Simulation summary

crystal & system & method & remark & result \\
\hline
SiO$_2$(101) (α-cristobalite, 4.9 single silanols/nm²) & reaction O-Zr(MeCp)2(OMe)* + H2O → O-Zr(MeCp)2(OH)* + MeOH (co-reactant's ligand exchange; following O-H* + Zr(MeCp)2Me(OMe) → O-Zr(MeCp)2(OMe)* + CH4; the grafted Zr is bonded to one O of the surface), calculated in a cell of 1.63 square nanometers & transition-state theory on HSE06-D3(BJ)//r2SCAN+rVV10 with a ωB97M-V cluster correction & r2SCAN+rVV10 missed its lab check on barriers; a higher saddle may lie on the way & log10 of the rate constant of crossing the barrier in s⁻¹ (from the adsorbed state, 300 °C) 5.4; log10 of the rate constant of crossing the barrier in s⁻¹ (from the adsorbed state, 400 °C) 6.4 \\
F-terminated Ge(100)-(2×1) (one F per dimer atom) & etch step (*Ge)2(*GeF)GeF + H2O(g) + H2O(g) → (*Ge)2(*GeF)Ge(OH) + HF(g) + H2O(g) (H2O replacing F, with a second H2O as the proton's relay), computational cell spanning 1.28 nm² in the surface plane & transition-state theory on HSE06-D3(BJ)//r2SCAN+rVV10 with a ωB97M-V cluster correction & r2SCAN+rVV10 missed its lab check on barriers; the products lie above the transition state & log10 of the rate constant of crossing the barrier in s⁻¹ (from the adsorbed state, 25 °C) 5.3; log10 of the rate constant of crossing the barrier in s⁻¹ (from the adsorbed state, 250 °C) 8.1; log10 of the rate constant of crossing the barrier in s⁻¹ (from the adsorbed state, 600 °C) 9.5 \\